Calculated properties

1. TbCrSe₃ [Pnma, orthorhombic], double counting: following, kelvin: 600: r2SCAN+DMFT at 600 K, paramagnetic (remark: 4f moments left out) paramagnet's largest lasting local moment along one axis by DMFT 3.16 μB, largest instantaneous local moment along one axis by DMFT 3.36 μB
2. copper(II) metasilicate (CuSiO₃) [Pmma, orthorhombic], double counting: following, bands: pbesol, kelvin: 600: PBEsol+DMFT at 600 K, paramagnetic paramagnet's largest lasting local moment along one axis by DMFT 0.87 μB, largest instantaneous local moment along one axis by DMFT 0.94 μB
3. Mg₂RuO₄ [P4₁22, tetragonal], u: 4.8, double counting: following, bands: r2scan, kelvin: 600: r2SCAN+DMFT at 600 K with U = 4.8 eV, paramagnetic paramagnet's largest lasting local moment along one axis by DMFT 1.72 μB, largest instantaneous local moment along one axis by DMFT 2.06 μB
4. Cu₂NiO₃ [Pmmn, orthorhombic], double counting: fixed, bands: r2scan, kelvin: 600: r2SCAN+DMFT at 600 K with a fixed double counting, paramagnetic paramagnet's largest lasting local moment along one axis by DMFT 1.80 μB, largest instantaneous local moment along one axis by DMFT 1.85 μB
5. MgMo₂O₄ [Fd-3m, cubic], u: 4.3, double counting: following, bands: r2scan, kelvin: 600: r2SCAN+DMFT at 600 K with U = 4.3 eV, paramagnetic paramagnet's largest lasting local moment along one axis by DMFT 2.56 μB, largest instantaneous local moment along one axis by DMFT 2.77 μB
6. In₂V₂O₇ [Fd-3m, cubic], double counting: following, bands: r2scan, kelvin: 600: r2SCAN+DMFT at 600 K, paramagnetic paramagnet's largest lasting local moment along one axis by DMFT 0.95 μB
7. NaGdCu₂F₈ [I422, tetragonal], u: 8.7, double counting: following, bands: r2scan, kelvin: 600: r2SCAN+DMFT at 600 K with U = 8.7 eV, paramagnetic paramagnet's largest lasting local moment along one axis by DMFT 0.93 μB, largest instantaneous local moment along one axis by DMFT 0.97 μB
8. SrV₂O₅ [Pmmn, orthorhombic]: r2SCAN+DMFT at 600 K, paramagnetic paramagnet's largest lasting local moment along one axis by DMFT 0.99 μB
9. SrTcO3 [Pnma], u: 2.5, j: 0.58, double counting: following, bands: r2scan, kelvin: 600: r2SCAN+DMFT at 600 K with U = 2.5 eV and J = 0.58 eV, paramagnetic paramagnet's largest lasting local moment along one axis by DMFT 2.29 μB, largest instantaneous local moment along one axis by DMFT 2.606 μB
10. tenorite (copper monoxide), double counting: following, bands: r2scan, kelvin: 600: r2SCAN+DMFT at 600 K, paramagnetic paramagnet's largest lasting local moment along one axis by DMFT 0.82 μB
11. CCTO (calcium copper titanium oxide), u: 9.0, double counting: fixed, kelvin: 600: r2SCAN+DMFT at 600 K with U = 9 eV and a fixed double counting, paramagnetic paramagnet's largest lasting local moment along one axis by DMFT 0.76 μB, largest instantaneous local moment along one axis by DMFT 0.89 μB
12. CrGeO4 [I41md], double counting: following, kelvin: 600: r2SCAN+DMFT at 600 K, paramagnetic paramagnet's largest lasting local moment along one axis by DMFT 2.00 μB